Computed values

We ran HSE06 on Pt_Si in β-silicon nitride (μ_tot(q = -2) = 0 μB, μ_tot(q = -3) = 1 μB) (remark: the spin is unsure) and found that its ε(3-/2-) − Ev is 3.67 eV and its Ec − ε(3-/2-) is 2.10 eV. We ran DD-r2SCAN on Zn_Si in zinc-blende silicon carbide (most stable configuration of each charge state) (remark: not checked against measurements) and found that its ε(1-/0) − Ev is 0.97 eV, its shift per unit pressure of the (0/-1) defect level measured from the valence band edge, ET − EV is 2 meV/GPa and its ∂(E_CBM − ε(0/-1))/∂P is -4 meV/GPa.